Calculated properties

compound; symmetry; system; theory; remark; result
CuZnSr3O5; Imm2; -; HSE06 hybrid DFT; -; volume per atom 14.2 Å³ per atom
AuRb3I2; I4/mmm; -; PET-OMat-S (machine-learned potential); -; enthalpy of formation -1.16 eV per atom
SnPt7; Fm-3m; -; PET-MAD-S 1.6 (machine-learned potential); -; B_0 233 GPa
Cr2La2O3Se2; I4/mmm; in the La2Cr2O3S2 lattice; DFT (PBEsol); -; "density of states within about 0.2 eV of the Fermi energy 0.479 states/eV per atom; spin polarization around the Fermi energy 11.87 %; largest single-site spin moment (m_max) 1.482 μ_B"
InCuCd2Se4; Cm; -; MACE-MPA-0 (machine-learned potential); -; volume per atom 27.8 Å³ per atom
Pb3HgSe3Te; R3m; -; HSE06 hybrid DFT; -; computed E_g 1.12 eV
Mo2V5; I4/mmm; -; PET-OMAD-S (machine-learned potential); without LO-TO splitting; highest optical phonon frequency at Γ 284 cm-1
MnMgC2O6; R-3; biaxially strained by -1.5% in the (10-10) plane, cell otherwise fixed; PBEsol+DMFT; -; "maximum dynamically screened moment of a d shell in the paramagnetic state 4.863 μ_B; max. d-shell μ_inst 4.877 μ_B"
InAu3; Pm-3m; -; r2SCAN meta-GGA; -; "elastic stiffness c44 16.87 GPa; ν (Hill average) 0.446; longitudinal wave velocity of the polycrystalline aggregate 3.050 km/s; transverse elastic wave velocity in the polycrystal 0.952 km/s; Debye temperature derived from elastic moduli 122.2 K"
SnGeSi; P3m1; biaxially strained by +2% in the (0001) plane, cell otherwise fixed; DFT (PBEsol); -; lowest zone-center optical phonon frequency (negative if imaginary) 44.58 cm-1
Bi3SbS4Te2; Pm; -; HSE06+D3(BJ); -; computed E_g 1.42 eV
VYN2; R-3m; -; r2SCAN meta-GGA; -; enthalpy of formation -1.40 eV per atom